Simulation summary

gaseous TaCl4(OCH2CF3)⁻, doublet, anion of: tetrachloro(2,2,2-trifluoroethoxo)tantalum | ωB97X-D3(BJ) | zero-point energy: 1.423 eV
gaseous HfClBr, name: bromochlorohafnium | ωB97X-D3(BJ) | zero-point energy: 0.040 eV